Simulation summary

[r2SCAN] bixbyite indium sesquioxide, cobalt atom occupying an indium lattice site (Co_{In}), lowest-energy structure taken separately for each charge (remark: its two charges lie on unlike sites or axes; one charge would lose its carrier to a band; not checked against measurements): trap level Et − Ev (−1/0) = 1.72 eV, ∂(ε(0/-1) − E_VBM)/∂P = 23 meV/GPa, pressure derivative of the (0/-1) level depth below the conduction-band minimum = 11 meV/GPa
[r2SCAN+rVV10] bare W(110), reaction Hf(OtBu)4 → C16H35HfO4* + H* (by C-H scission; Hf(OtBu)4 = tetrakis(tert-butoxo)hafnium) at a full inhibitor layer of bis(dimethylamino)dimethylsilane (bound by SiMe2(NMe2)2 → SiC4H12N* + C2H6N*; 1.3 per nm²), 1.48 nm² cell (remark: not checked against measurements; the inhibitors move aside, over an unknown barrier): transition-state energy referenced to the reactants at infinite separation = 0.65 eV, barrier height measured from the adsorbed state = 1.57 eV, shift of the transition-state energy by the inhibitor, inhibited less uninhibited surface, each at its best site = 3.56 eV, reaction energy before product desorption, relative to the separated reactants = -0.34 eV